Computed values

At the ωB97M-V/SMD//B3LYP-D4 level, the first transition state in the aqueous cleavage of the Si-N bond of Si(NH2)3-NHSiH3 (a cluster model of silicon nitride) by water (helped by H3PO4) (3 further explicit waters, etchant at 1 mol/L, associative path; at this point: Si-O forms) shows a Si-N Wiberg bond order (bond to the leaving group) of 0.79, an intrinsic atomic orbital charge on the central Si of 1.74 e, an intrinsic atomic orbital charge on the leaving N of -1.19 e and a Si-O Wiberg bond order (forming bond) of 0.16.